Simulation summary

| formula | case | method | remark | magnesium 2p3/2 ionisation energy referred to the adsorbate-free surface's vacuum level after calibration against a single measured line [eV] |
|---|---|---|---|---|
| pristine MgO (100) facet | surface Mg atom (bonded to 5 O, and to N of the adsorbate; 0.1 Å above the adsorbate-free surface's top heavy atom; one of 2 alike) beside intact adsorbed N2H4, coverage 0.71 × 10¹⁴ cm⁻² | PBEsol ΔSCF on r²SCAN+rVV10 geometries | its calibration, in a metal, may not carry over | 53.62 |